Simulation summary

compound  space group  case  functional  remark  WF [eV]
Rh2BaB2  I4/mmm, no. 139  (101)-oriented surface, 7.3 Å film  DFT-r2SCAN  -  3.86
SnTiS3Se  -  two-dimensional structure  DFT-PBEsol  doubtful  6.03
Nb6Mo5Rh  Immm  (001) surface, 20.3 Å film  DFT-r2SCAN  -  4.57
AgZrSc4  P4/mmm, no. 123  (101)-oriented surface, 9.3 Å film  HSEsol  -  3.25
TaRb2F2Br4  C2/m, no. 12  (110)-oriented surface, 11.9 Å film  DFT-HSE06  -  3.81
SnPdMgLi  F-43m, no. 216  (110)-oriented surface, 4.5 Å film  r²SCAN+rVV10  -  3.87
Ag8Pt  I4/mmm, no. 139  (001)-oriented surface, 8.0 Å film  DFT-r2SCAN  -  4.32
Pd3Mo  R-3m, no. 166  (11-20)-oriented surface, 8.2 Å film  DFT-PBEsol  -  4.68
W3Ta2Si10  C2/m, no. 12  (100)-oriented surface, 12.5 Å film  r²SCAN+rVV10  -  4.70
AlCu2IrSc4  R-3m, no. 166  (10-10)-oriented surface, 4.0 Å film  DFT-HSE06  -  3.20
NbAgSe3  Cmcm, no. 63  (100)-oriented surface, 5.2 Å film  DFT-PBEsol  -  5.29
Ga2Zn2Ca2Sr  R-3m, no. 166  (11-20)-oriented surface, 9.0 Å film  DFT (LDA)  -  2.83
BiAgSr2  Fm-3m, no. 225  (110)-oriented surface, 14.0 Å film  DFT-r2SCAN  -  2.95
Pd5Hf3  P4/mmm, no. 123  (110)-oriented surface, 12.0 Å film  DFT-PBEsol  -  4.27
Ga4PtIr3  P4/mmm, no. 123  (110)-oriented surface, 4.1 Å film  DFT-PBEsol  -  5.02
Zn3Ag2Au6  C2/m, no. 12  (001)-oriented surface, 10.3 Å film  vdW-DF2  -  4.97
MoW4Ta  P-3m1, no. 164  (10-10)-oriented surface, 11.7 Å film  DFT-PBEsol  -  4.31
Ba5CaMg4  P4/mmm  (110) surface, 12.2 Å film  DFT-PBEsol  -  2.54
Ga2Mg6N  Fm-3m, no. 225  (111)-oriented surface, 19.8 Å film  DFT-r2SCAN  -  3.90
IrLaAs2  R-3m, no. 166  (11-20)-oriented surface, 6.1 Å film  DFT-PBEsol  -  3.66
InPdMg3  -  (001)-oriented film, about 9 Å thick (on the ordered crystal's own axes), with Al for the outermost In  DFT-HSE06  -  3.82
Ag3Y2Ba  P4/mmm, no. 123  (110)-oriented surface, 5.2 Å film  DFT-HSE06  -  2.70
Cu2Nb  I4/mmm, no. 139  (100)-oriented surface, 6.8 Å film  r²SCAN+SOC  -  4.30
GeSeTe  C2/m, no. 12  two-dimensional structure, 1 layer  vdW-DF3-opt2  doubtful  4.96
ScAuAgGa  -  (110) film, about 9 Å thick, with Zn for the outermost Ag  DFT-r2SCAN  -  4.04
InLaMg2Si  I4mm, no. 107  (100)-oriented surface, 8.8 Å film  DFT-HSE06  -  3.61
Rh2CrTe4  C2/m, no. 12  (110)-oriented surface, 7.5 Å film  DFT-PBEsol  -  4.79
Sn2ZnY  -  (100)-oriented film, about 9 Å thick, with In for the outermost Sn  DFT-PBEsol  -  4.09
ScFeC2  P4/nmm  (100) surface, 8.3 Å film  DFT-PBEsol  -  3.97
PtIrBa6  R-3, no. 148  (11-20)-oriented surface, 11.4 Å film  DFT-r2SCAN  -  2.18
BiAu4Pd4  -  (100)-oriented film, about 9 Å thick (on the ordered crystal's own axes)  DFT-r2SCAN  -  4.73
NbTi2Ge2  P4/mbm, no. 127  (100)-oriented surface, 10.2 Å film  r²SCAN+D3(BJ)  -  4.16